Simulation summary

Within evGW@r2SCAN, SrCaNCl (R3m) is found to have a calculated band gap of 3.97 eV.
Within SevenNet-0 (machine-learned potential), BiSbNb2O8 (Cm) is found to have an energy of formation of -2.07 eV/atom.
ScHf4Ti (Amm2) (+2.4% biaxial strain in the (100) plane, other dimensions held) was studied in PET-OMat-S (machine-learned potential) (remark: without LO-TO splitting), where its top optical phonon equals 195 cm-1.
Within LDA, Ba2PtCuSb2 (P-6m2) is found to have a volume of 27.7 Å³/atom.
LuAuGe (P63mc) was studied in LDA, where its density of states within about 0.2 eV of the Fermi level equals 0.212 states/eV per atom.
ordered In0.5Ga0.5P (R3m) was studied in RS-DDH, where its calculated smallest direct gap equals 1.519 eV. As measured, In0.5Ga0.5P (alloy, F-43m) has a band gap of 1.9 eV (298 K, direct, random alloy (disordered Ga/In)).
Within CHGNet 0.3.0 (machine-learned potential), Si3C (P3m1) (at a pressure of 5 GPa) (remark: doubtful: it relaxed to a cell whose proportions differ from the given one's by over 8%) is found to have a volume of 13.3 Å³/atom.
Within HSE06, ordered Mo0.5W0.5Al2 (Cmmm) is found to have a density of states within about 0.2 eV of the Fermi level of 0.654 states/eV per atom.
LaIrSi (P4/nmm) was studied in vdW-DF-cx, where its energy of formation equals -0.92 eV/atom.
Within PBEsol, K2LaTlI6 (R3) is found to have a hole mass (harmonic mean over directions) of 1.527 m_e, a shear modulus (Hill average) of 2.90 GPa, a Young's modulus (Hill average) of 8.03 GPa, an elastic constant C11 of 17.64 GPa, an elastic constant C12 of 12.51 GPa and an elastic constant C13 of 9.79 GPa.
Within PET-OMat-S (machine-learned potential), AgTi2As3 (P-4m2) is found to have an elastic constant C44 of 9.99 GPa and a Poisson's ratio (Hill average) of 0.380.
RuRhGaGe (F-43m) was studied in PBEsol (remark: without LO-TO splitting), where its top optical phonon equals 207 cm-1.